First-principles data

With LAK on r2SCAN geometries, we obtain for a Zn atom (bonded to 4 O; 3.95 Å from the defect) at an O vacancy holding two H (charge 0; as two H on metals; the missing O was bonded to 1 Ga and 3 Zn; nearest metals Zn at 2.0 Å, Ga at 2.2 Å, Zn at 2.3 Å, Zn at 2.3 Å and Ga at 3.3 Å) in Ga-Zn-O in the amorphous phase (Ga:Zn at. ratio 1:2) (remark: such values missed their lab check; a learned potential made the glass; the sign means little, as η is near 1) a C_Q(⁶⁷Zn) of -19.6 MHz.
With ωB97X-D3(BJ), we obtain for the transition state of the gas-phase abstraction Ta((CH3)3CN)(N(CH3)2)3 + OH → Ta(CH3C(CH2)(CH3)N)(N(CH3)2)3 + H2O (on the doublet potential energy surface) a magnitude of ν_imag of 1005 1/cm, an overall charge on the first reactant's atoms by Hirshfeld (stockholder) partitioning of 0.13 e and a net spin population (α − β) on the first reactant moiety of 0.40.
With B2GP-PLYP-D3(BJ)//ωB97X-D3(BJ), we obtain for the gas-phase dissociative electron attachment e⁻ + Pd(OH)(hfac) → Pd(hfac) + OH⁻ (hfac: hexafluoroacetylacetonato) (remark: not checked against measurements) a thermodynamic threshold energy at 0 K of 0.57 eV.
Calculations on the transition state of the gas-phase protolysis In(CH3)F2 + HF → InF3 + CH4 (singlet path) with ωB97X-D3(BJ) yield a magnitude of ν_imag of 1212 1/cm and an overall charge on the first reactant's atoms by Hirshfeld (stockholder) partitioning of 0.13 e.
With HSE06 ΔSCF on r2SCAN geometries, we obtain for Ga on Al's site next to Ge on Al's site in alpha-Al2O3 (space group R-3c) (charge -1, atom: Ge with 6 O at 2.07 to 2.30 Å, part of the defect) (remark: such values missed their lab check) a ΔE_B(Ge 2p) relative to Ge_Al (q = +1) of -3.03 eV.
With DD-RSH-CAM, we obtain for Ag on Mg's site in MgZnO2 (space group Pmc21) (an ordered alloy) an Ag–O nearest-neighbour bond length for charge -1 of 2.29 angstrom and a displacement of Ag from the lattice site in charge state -1 of 0.14 angstrom.
With r2SCAN with semicore states, we obtain for an In atom (bonded to 5 O at 2.11 to 2.32 Å) in amorphous 2:1:3 indium-gallium-zinc oxide (non-defective cell, melt-quench realization 6) (remark: such values missed their lab check, which had only other elements; a learned potential made the glass) a ¹¹⁵In NQCC (C_Q) of 222 MHz.
Calculations on the etch step (*Si)2SiBr2 → the surface without it + SiBr2(g) (SiBr2 leaving; once the site has reacted with 1 HBr) on Si(100)-2×1 with the dangling bond of every dimer atom saturated by one H (1.18 nm² slab model) with r2SCAN+rVV10 yield an outward surface dipole change per cell from before to after the step, with any gas-phase product removed of 0.07 e Å.
With hybrid DFT (HSE06), we obtain for interstitial H in amorphous In-Zn oxide (In:Zn = 5:1) (mean over 11 sites with 2 In around the site) (remark: a learned potential made the glass; probably too shallow; leaves out levels buried in the valence band) a filled Kohn-Sham level of H relative to the conduction band minimum, charge -1 of -1.55 eV.
Calculations on the gas-phase ligand exchange CuI + TiCl4 → CuCl + TiCl3I with ωB97X-D3(BJ) yield a R_Cu–I (reacting bond in reactant 1) of 2.37 angstrom, a Mayer's bond order for the reacting copper-iodine bond in the first-listed reactant of 1.04, a Cu Hirshfeld charge (first reactant) of 0.36 e, a r(Ti-Cl) for the reacting bond of reactant 2 of 2.16 angstrom, a Ti–Cl Mayer bond order in the second reactant (reacting bond) of 1.20 and a Ti Hirshfeld charge (reactant 2) of 0.42 e.
With HSE06 on r2SCAN geometries, we obtain for an O atom (bonded to 1 In and 2 Ga; 2.79 Å from the defect) at an O vacancy holding one H (charge +1; as H on metal; the missing O was bonded to 3 Ga; nearest metals Ga at 1.9 Å, Ga at 1.9 Å, Ga at 2.6 Å, In at 3.2 Å and Ga at 3.3 Å) in amorphous In-Ga oxide (In:Ga = 1:2) (remark: such values missed their lab check; a learned potential made the glass) a NQCC C_Q for ¹⁷O of 5.63 MHz.
Calculations on a Sn adatom on Cu(100) with r2SCAN+rVV10 yield a nearest-neighbor Cu distance at the lowest-energy site of 2.58 angstrom, an adatom z coordinate at its ground-state site, with the clean surface's topmost atom at z = 0 of 1.85 angstrom, a Bader charge at the preferred adsorption site of 0.28 e and an abs(μ_spin) on the adatom (Hirshfeld, lowest site) of 0.00 μB.
Calculations on a Si atom (bonded to 1 F at 1.58 Å and 3 O at 1.62 to 1.64 Å; bonded to the added F; 0.9 Å into the amorphous SiO2 from the interface) at an O vacancy with added 2 F (charge 0; at the interface) in a stack of amorphous SiO2 on amorphous InGaZnO4 (model 2) with r2SCAN ΔSCF on HSE06 geometries (remark: atoms' shifts narrowly missed their lab check; one small model of the interface; the frozen core made Si's shifts 12% too large in test molecules) yield a ΔE_B(Si 2p) referenced to the average line position inside the a-SiO2 layer without the defect of 0.36 eV.
With r2SCAN+rVV10, we obtain for the reaction H2(g) + Cl* → H* + HCl(g) (exchange with a surface group; the molecule's H atom bonds to the surface group's Cl atom, and the rest of the molecule stays on the surface) at a surface Al atom on otherwise uncovered AlN(11-20) (next to one H-capped N atom, supercell area 1.07 nm²) a ΔZPE_ads (pre-reaction state) of 0.12 eV and a ΔZPVE from isolated reactants to isolated products of 0.07 eV.
Calculations on Bi_4 on W(110)-(2×1)-O (0.5 ML, threefold hollow sites) (lowest-energy geometry found, no chemical reaction with the support) with r2SCAN+rVV10 (remark: this method missed its lab check; a larger cell may hold a lower, longer shape; the flat form isn't level) yield an energy gain per atom on clustering of isolated adatoms (positive if clustering is favorable) of -0.23 eV, an energy required to detach a single atom from the cluster onto the bare surface as an isolated adatom of -0.81 eV, an E_b = (E_slab + n E_atom − E_cluster/slab)/n of 2.77 eV and a splitting energy into 2-atom + 2-atom adsorbed clusters of -0.79 eV.
With DFT (r2SCAN), we obtain for a self-supporting film (orientation (100), thickness 1.95 nm) of AlOs (space group Pm-3m, #221) (13-atomic-layer slab, Al termination on both surfaces, 300 K, current ∥ [010]) (remark: not checked against measurements) a width-normalized ballistic conductance of 26.2 G₀/nm, a specific ballistic conductance G_b/A of 1.04 ×10¹⁵ S/m², a ballistic G/A as a fraction of the bulk value of 0.828 and a ratio of electrical conductivity to that of the bulk for a common constant relaxation time of 0.726.
With rev-vdW-DF2 on r2SCAN+rVV10 geometries, we obtain for one Ar atom on free-standing graphene with a divacancy whose 4 rim atoms each carry one H (remark: r2SCAN+rVV10 missed its lab check on the few such cases measured; partly strain, at r2SCAN+rVV10's lattice constant) an energy of the penetration transition state with respect to the free gas of 5.83 eV and a penetration barrier relative to the physisorption minimum of 5.95 eV.
Calculations on gaseous BH2(AsH3) (name: (arsine)dihydridoboron) with G0W0@ωB97X-D3(BJ)//ωB97X-D3(BJ) (remark: not checked against measurements) yield a binding energy of occupied level 7 counted down from the HOMO, degenerate levels counted once of 16.1 eV, a binding energy of occupied level 8 counted down from the HOMO, degenerate levels counted once of 16.7 eV and a binding energy of occupied level 9 counted down from the HOMO, degenerate levels counted once of 22.1 eV.
With RPBE ΔSCF on r2SCAN+rVV10 geometries, we obtain for a Br atom (bonded to Hf; accepting an H bond from N; one of 4 alike) of intact adsorbed HfBr4 on NH/TiN(111) (1 ML, bulk-continuation N sites) (adsorbate coverage of 1.08 per nm²) (remark: its lab check passed, but had no case like this; an idealized termination) a Br 3d5/2 BE (vs. E_F, one-point calibration to experiment) of 68.24 eV.
Calculations on Zn on Hf's site in amorphous Hf41Si11N48 (mean over sites) with RPBE on r2SCAN geometries (remark: not checked against measurements; a learned potential made the glass) yield a substitution energy relative to bulk Zn and bulk Hf of 2.64 eV.
With PBE0-D3(BJ)//ωB97X-D3(BJ), we obtain for the gas-phase dissociative electron attachment e⁻ + Ru(CO)(tBu-dad) → Ru(CO)⁻ + tBu-dad (tBu-dad: 1,4-di-tert-butyl-1,4-diazabutadiene) (remark: not checked against measurements; a ground state's spin is unsure) a thermodynamic threshold energy at 0 K of 1.72 eV.
Calculations on the aqueous cleavage of the Si-O bond of SiF3-OAl(OH)3⁻ (a cluster model of a silicate of Al) by F⁻ (with 3 extra explicit water molecules and 1 M etchant, via an associative route) with ωB97M-V/SMD//B3LYP-D4 (remark: this method missed its lab check; continuum solvation is poor at so high a charge; includes the metal's uptake of water; the metal may hold too few waters; forms with a further bridge, which can be much lower, were left out) yield a TS4 Gibbs energy ΔG referenced to the separate reactants at 25 °C (Si–O bond rupture) of 38.1 kJ/mol and a relative Gibbs energy of the post-reaction complex (25 °C, separated reactants as zero) of 13.8 kJ/mol.
Calculations on rhodium on the magnesium site in ordered Mg0.5Zn0.5Se (space group P-4m2, #115) (atomically ordered alloy) with DD-RSH-CAM (remark: less sure for a partly filled d or f shell) yield a charge-state transition level (+/0) referenced to the VBM of 0.56 eV, a donor ionization energy (+/0) of 3.19 eV, an acceptor ionization energy (0/-) of 2.73 eV and a charge-state transition level (0/-) under the CBM of 1.02 eV.
With TASK, we obtain for substitutional Sn on an Ga site near the amorphous Al2O3/amorphous InGa3Zn2O8 interface (0.7 Å from interface 1 in a-InGa3Zn2O8, coordinated by 4 O) (remark: one site in one model; a metastable level in HSE06; the glass itself may hold the carrier; includes a wider rearrangement of the stack; not converged with the cell's size; the same calculation in HSE06 missed its lab check) a trap energy E_T − E_V for the 0/-1 transition, with respect to the a-InGa3Zn2O8 valence band of 1.88 eV.
With DFT (r2SCAN), we obtain for (111) cleavage through a layer of substitutional Zr on Ir sites in iridium (space group Fm-3m, #225) (Zr coverage 3.91 atoms nm⁻² or 1 per 4 primitive 1×1 cells, no net cell charge, cleavage through a 2.22 Å interlayer gap) an unrelaxed cleavage energy at full separation of 5.112 J/m2.
Calculations on an O atom (bonded to 1 In and 2 Ga; 3.13 Å from the defect) at interstitial H (charge +1; as a hydroxyl; nearest metals Ga at 2.4 Å, Ga at 2.5 Å, Ga at 2.6 Å, Ga at 2.8 Å and Ga at 3.1 Å) in In-Ga-O in the amorphous phase (In:Ga at. ratio 1:5) with HSE06 on r2SCAN geometries (remark: such values missed their lab check; a learned potential made the glass; includes a lasting rearrangement of the glass) yield a NQCC C_Q for ¹⁷O of 6.77 MHz.
With DFT (r2SCAN), we obtain for arsenic on the silicon site next to oxygen on the carbon site in 4H-carborundum (4H polytype, charge +1, Cs symmetry, atom: the defect's O, with 3 Si as neighbours) a highest local vibrational mode (LVM) frequency with only this atom allowed to move of 544 1/cm, a second-highest vibrational wavenumber from the single-atom partial Hessian (all other atoms frozen) of 524 1/cm and an Einstein wavenumber along the softest principal axis (all other atoms fixed) of 450 1/cm.
With HISS, we obtain for a vacant O site near the interface of orthorhombic-phase HfO2(100) on amorphous SiO2 (5.0 Å into the amorphous SiO2 from interface 1, total charge 0, reaction: Si-Si + H2O → Si-OH + H-Si) (remark: one path at one site in one model; may include a change elsewhere in the stack; the start differs between HSE06 and r2SCAN; not checked against measurements) an IS energy referenced to the separated reactants, neutral site and gas-phase H2O of -0.26 eV.
With RPBE, we obtain for an O vacancy near the interface of a-HfO2 on ML WS2 (3.2 Å into the amorphous HfO2 from interface 1, total charge 0, reaction: among the atoms of the O vacancy + H2, a step that breaks Hf-H and forms Hf-H) (remark: one path at one site in one model; the start was held apart, and is no minimum; not checked against measurements) an energy change of the reaction (products minus reactants) of -1.23 eV.
Calculations on interstitial H near the interface of ZrO2/SiO2 on Si(001) (2.4 Å into amorphous ZrO2 from interface 2, the first SiO2/ZrO2 interface, bonded to 1 O at charge +1 and to 2 Zr at charge -1) with hybrid DFT (HSE06) (remark: one site in one model; shallow levels aren't counted) yield a stable defect charge at E_F − E_V = 0, with E_V that of Si of 1 e and a stable charge state at the Si CBM of -1 e.
With HSE06 on r2SCAN geometries, we obtain for an O atom (bonded to 2 In and 1 Ga; 2.92 Å from the defect) at an O vacancy holding one H (charge -1; as H on metal; the missing O was bonded to 3 Ga; nearest metals Ga at 1.5 Å, Ga at 2.1 Å, Ga at 2.4 Å, Ga at 3.7 Å and Ga at 3.8 Å) in amorphous In-Ga-Zn oxide (In:Ga:Zn = 1:4:1) (remark: such values missed their lab check; a learned potential made the glass; metals trap two of the electrons, and in HSE06 such forms are almost never as stable as charge +1) a NQCC C_Q for ¹⁷O of 5.57 MHz.
Calculations on an O atom (neighbours Ga at 1.81 Å (which has 4 O), In at 2.17 Å (5 O), In at 2.21 Å (6 O); 3.6 Å from the defect) at an O vacancy with one H 4.1 Å away (charge 0; as H on metal; the missing O was bonded to 2 In, 1 Ga and 1 Zn; the metals nearest to the vacant site are In at 1.9 Å, In at 2.1 Å, Zn at 2.2 Å, Ga at 3.3 Å and Ga at 3.4 Å) in glassy InGaZnO4 with HSE06 on r2SCAN geometries (remark: a learned potential made the glass; it may ionize in a larger cell; this form is never the stable one in HSE06) yield a l = 0 component of the spin population in the atom's PAW augmentation sphere of 0.007 electrons and a p-electron spin moment of the atom within its PAW sphere of 0.056 electrons.